Simulation summary

- Sc4AuSe3 in P2/c, (010) surface, 7.7 Å film: optB88-vdW E<sub>vac</sub> − E<sub>F</sub> 3.18 eV
- Cu7GaSi2 in I4/mmm, (100) surface, 4.0 Å film: DFT (LDA) (remark: doubtful) E<sub>vac</sub> − E<sub>F</sub> 4.87 eV
- MnP-type PtGe in Pnma, (110) surface, 4.7 Å film: DFT-PBEsol E<sub>vac</sub> − E<sub>F</sub> 4.84 eV
- Ti<sub>2</sub>Mo in I4/mmm, (001) surface plane, 9.4 Å thick: DFT (LDA) E<sub>vac</sub> − E<sub>F</sub> 3.70 eV
- Zr2CoNiSb2 in I-42d, (110) surface, 6.4 Å film: HISS E<sub>vac</sub> − E<sub>F</sub> 3.92 eV
- LaFe<sub>2</sub>PN in Cmcm, (100) surface plane, 3.7 Å thick: DFT (r2SCAN) E<sub>vac</sub> − E<sub>F</sub> 3.30 eV
- IrIn<sub>2</sub> in I4/mcm, (101) surface plane, 10.7 Å thick: DFT (r2SCAN) E<sub>vac</sub> − E<sub>F</sub> 4.38 eV
- Ti<sub>4</sub>IrCu, (110)-oriented film, approximately 8 Å thick, with Au on the outermost Cu sites: BEEF-vdW (remark: doubtful) E<sub>vac</sub> − E<sub>F</sub> 4.31 eV
- Nb<sub>2</sub>Te in C2/m, (001) surface plane, 9.5 Å thick: DFT-PBEsol E<sub>vac</sub> − E<sub>F</sub> 3.75 eV
- Ti<sub>4</sub>C<sub>2</sub>PSe in P-6m2, (11-20) surface plane, 8.0 Å thick: DFT (r2SCAN) E<sub>vac</sub> − E<sub>F</sub> 4.21 eV
- Sc<sub>6</sub>SiSe<sub>5</sub> in C2/m, (010) surface plane, 11.5 Å thick: hybrid DFT (HSE06) E<sub>vac</sub> − E<sub>F</sub> 2.85 eV
- Y<sub>2</sub>ZrP<sub>3</sub> in I4/mmm, (100) surface plane, 3.9 Å thick: vdW-DF3-opt1 E<sub>vac</sub> − E<sub>F</sub> 3.53 eV